Dissolved Au in TiC (space group Fm-3m) (rich limits set by the pure elements or spontaneous vacancies, ignoring other compounds) was studied in RPBE on r2SCAN geometries (remark: the same calculation in r2SCAN missed its lab check), where its Q (V_C mechanism, equilibrium, Ti-rich, from the most stable site) equals 2.76 eV and its equilibrium Ea for C-vacancy-assisted diffusion from the ground-state site, C-rich equals 3.26 eV.